First-principles data

rVV10 predicts that the v$_\text{S}^{×}$ defect (site 6 of 7) in Mo$_4$S$_7$Te [P3m1, trigonal] (36-atom supercell, referenced to the pure elements) has a defect formation energy of 3.1 eV.